DFT results

| crystal | space group | case | functional | average outward relaxation of the first-neighbor shell around the defect [Å] | max. displacement of host atoms [Å] |
|---|---|---|---|---|---|
| tetragonal ZnNbTi2 | No. 139 | Ti_Zn[0], 36 atoms per supercell | r2SCAN | 0.021 | 0.052 |
| tetragonal Zn3AuSr | No. 107 | V_Au[0], 25 atoms per supercell | r2SCAN | -0.086 | 0.385 |
| orthorhombic SnZn5Ca6 | No. 71 | V_Zn[0] (site 2 of 3), 24 atoms per supercell | r2SCAN | 0.009 | 0.102 |
| monoclinic In3Se2S | No. 12 | Se_S[0], 36 atoms per supercell | r2SCAN+D3(BJ) | 0.048 | 0.052 |
| tetragonal Al7Ba2Ge | No. 115 | V_Ge[0], 40 atoms per supercell | r2SCAN | 0.010 | 0.050 |
| NbMo2Pt | P42/mmc | neutral Mo vacancy, 32-atom cell | r2SCAN | -0.040 | 0.129 |
| CaMgZn2Al2 | P-3m1 | neutral Ca-on-Mg antisite, 36-atom cell | r2SCAN | 0.048 | 0.066 |
| trigonal SnSi4C3Ge2 | No. 156 | Si_C[0] (next to 3 Si and 1 Sn), 30 atoms per supercell | r2SCAN | 0.261 | 0.291 |
| hexagonal Fe2Lu | No. 194 | V_Lu[0], 36 atoms per supercell | PBEsol | -0.024 | 0.448 |
| Zr2V3Ir | P63/mmc | neutral Zr vacancy, 36-atom cell | r2SCAN | -0.012 | 0.130 |
| monoclinic ordered Sr1.25Ca0.75Si | No. 6 | V_Sr[0] (site 1 of 5), 24 atoms per supercell | r2SCAN | -0.033 | 0.329 |
| trigonal Al3MoNb2N6 | No. 156 | V_Al[0] (site 3 of 3), 48 atoms per supercell | r2SCAN | 0.150 | 0.349 |
| orthorhombic GaAg3Ba4 | No. 25 | V_Ba[0] (next to 6 Ag and 1 Ga), 32 atoms per supercell | r2SCAN | 0.091 | 0.303 |
| monoclinic Cu3Pt2 | No. 12 | V_Cu[0] (site 1 of 2), 30 atoms per supercell | r2SCAN | -0.024 | 0.047 |
| rhombohedral Ni3VZr2 | No. 166 | Ni_V[0], 24 atoms per supercell | r2SCAN | 0.032 | 0.077 |
| tetragonal TaZrAlO6 | No. 102 | V_O[0] (site 3 of 3), 36 atoms per supercell | r2SCAN | -0.069 | 0.408 |